Benchmark for DyAgTe2 (P-421m)

Density: calculated: HSEsol 7.66 g/cm³; HSE06 7.34 g/cm³; r2SCAN+rVV10 7.52 g/cm³; r2SCAN 7.35 g/cm³; PBEsol 7.682 g/cm³ | lab: 7.5 g/cm³ (tetragonal, AgGdTe2 type, X-ray)